According to r2SCAN ΔSCF, an O atom (neighbours In at 2.11 Å (which has 5 O), In at 2.12 Å (5 O), In at 2.13 Å (6 O), Zn at 2.15 Å (4 O); 2.58 Å from the defect) at an O vacancy holding one H (charge +1; as H on metal; the missing O was bonded to 3 In and 1 Zn; nearest metals Zn at 1.9 Å, In at 2.1 Å, In at 2.2 Å, In at 2.4 Å and In at 3.6 Å) in amorphous In-Ga-Zn oxide (In:Ga:Zn = 4:1:1) (remark: not checked against measurements; a learned potential made the glass; without the cell's charged background, about 0.2 eV higher per unit of positive charge) has an O 1s core-level binding energy shift relative to the O average in the defect-free film of 0.40 eV.